* first transition state in the aqueous cleavage of the Si-O bond of SiF3-OAs(OH)2 (a cluster model of arsenic-doped oxide) by HF with H3O⁺, 3 further explicit waters, etchant at 1 mol/L, its parts already together, associative path; at this point: Si-F forms and H transfer: ωB97M-V/SMD//B3LYP-D4 WBI(Si–O_leaving) 0.80, intrinsic atomic orbital partial charge on the central silicon atom 2.07 e, partial charge on the leaving oxygen from intrinsic atomic orbital analysis -0.96 e, Wiberg index for the partially formed Si-F bond 0.15
* the intermediate in the aqueous cleavage of the Si-O bond of Si(OH)3-OH by H3PO4 with H3O⁺, 3 further explicit waters, etchant at 1 mol/L, its parts already together, associative path; at this point: adduct: ωB97M-V/SMD//B3LYP-D4 WBI(Si–O_leaving) 0.38, intrinsic atomic orbital partial charge on the central silicon atom 1.90 e, partial charge on the leaving oxygen from intrinsic atomic orbital analysis -0.70 e
* third transition state in the aqueous cleavage of the Si-O bond of Si(OSiH3)2(OCH3)-OSiH3 (a cluster model of SiO2) by water (helped by H3PO4), 3 further explicit waters, etchant at 1 mol/L, associative path; at this point: H transfer: ωB97M-V/SMD//B3LYP-D4 WBI(Si–O_leaving) 0.72, intrinsic atomic orbital partial charge on the central silicon atom 1.88 e, partial charge on the leaving oxygen from intrinsic atomic orbital analysis -1.01 e
* fourth intermediate in the aqueous cleavage of the Si-O bond of SiF3-OSiH3 (a cluster model of SiO2) by NH2O⁻, 3 further explicit waters, etchant at 1 mol/L, associative path; at this point: adduct: ωB97M-V/SMD//B3LYP-D4 WBI(Si–O_leaving) 0.53, intrinsic atomic orbital partial charge on the central silicon atom 1.91 e, partial charge on the leaving oxygen from intrinsic atomic orbital analysis -1.03 e
* the second transition state in the aqueous cleavage of the Si-O bond of Si(OH)3-OB(OH)3⁻ (a cluster model of borosilicate glass) by OH⁻, 3 further explicit waters, etchant at 1 mol/L, associative path; at this point: Si-O breaks and H transfer: ωB97M-V/SMD//B3LYP-D4 (remark: continuum solvation is poor at so high a charge) WBI(Si–O_leaving) 0.43, intrinsic atomic orbital partial charge on the central silicon atom 1.85 e, partial charge on the leaving oxygen from intrinsic atomic orbital analysis -0.81 e
* third transition state in the aqueous cleavage of the Si-O bond of Si(OH)F2-OH by HF, 3 further explicit waters, etchant at 1 mol/L, associative path; at this point: Si-O breaks: ωB97M-V/SMD//B3LYP-D4 (remark: the vibrations don't confirm a saddle) WBI(Si–O_leaving) 0.11, intrinsic atomic orbital partial charge on the central silicon atom 2.09 e, partial charge on the leaving oxygen from intrinsic atomic orbital analysis -0.74 e
* the first transition state in the aqueous cleavage of the Si-O bond of Si(OH)F2-OSiH3 (a cluster model of SiO2) by F⁻, 1 further explicit water, etchant at 1 mol/L, associative path; at this point: Si-F forms: ωB97M-V/SMD//B3LYP-D4 WBI(Si–O_leaving) 0.75, intrinsic atomic orbital partial charge on the central silicon atom 2.04 e, partial charge on the leaving oxygen from intrinsic atomic orbital analysis -1.02 e, Wiberg index for the partially formed Si-F bond 0.10
* the second intermediate in the aqueous cleavage of the Si-O bond of SiF3-OSi(OH)3 (a cluster model of SiO2) by water (helped by H3PO4), 3 further explicit waters, etchant at 1 mol/L, associative path; at this point: adduct: ωB97M-V/SMD//B3LYP-D4 WBI(Si–O_leaving) 0.57, intrinsic atomic orbital partial charge on the central silicon atom 1.97 e, partial charge on the leaving oxygen from intrinsic atomic orbital analysis -1.03 e
* first transition state in the aqueous cleavage of the Si-O bond of Si(OH)2F-OSiH3 (a cluster model of SiO2) by OH⁻ with N(CH3)4⁺, 3 further explicit waters, etchant at 1 mol/L, its parts already together, associative path; at this point: Si-O forms and 2 H transfers: ωB97M-V/SMD//B3LYP-D4 WBI(Si–O_leaving) 0.68, intrinsic atomic orbital partial charge on the central silicon atom 1.91 e, partial charge on the leaving oxygen from intrinsic atomic orbital analysis -1.02 e, Wiberg index for the partially formed Si-O bond 0.29
* fourth transition state in the aqueous cleavage of the Si-O bond of SiF3-OSi(OH)2F (a cluster model of SiO2) by water, 3 further explicit waters, in pure water, associative path; at this point: Si-O breaks: ωB97M-V/SMD//B3LYP-D4 WBI(Si–O_leaving) 0.25, intrinsic atomic orbital partial charge on the central silicon atom 2.06 e, partial charge on the leaving oxygen from intrinsic atomic orbital analysis -0.89 e
* the intermediate in the aqueous cleavage of the Si-O bond of Si(OSiH3)(OH)2-OSiH3 (a cluster model of SiO2) by HF, no further explicit waters, etchant at 1 mol/L, associative path; at this point: adduct: ωB97M-V/SMD//B3LYP-D4 WBI(Si–O_leaving) 0.70, intrinsic atomic orbital partial charge on the central silicon atom 1.94 e, partial charge on the leaving oxygen from intrinsic atomic orbital analysis -1.02 e, new-bond Si–F Wiberg index 0.53
* second intermediate (Int2) for HF2⁻ attack on Si(OSiH3)2(OH)-OH (a cluster representing SiO2) leading to Si–O bond rupture in water, 3 further explicit waters, etchant at 1 mol/L, associative path; at this point: adduct: ωB97M-V/SMD//B3LYP-D4 WBI(Si–O_leaving) 0.41, intrinsic atomic orbital partial charge on the central silicon atom 1.91 e, partial charge on the leaving oxygen from intrinsic atomic orbital analysis -0.73 e, new-bond Si–F Wiberg index 0.48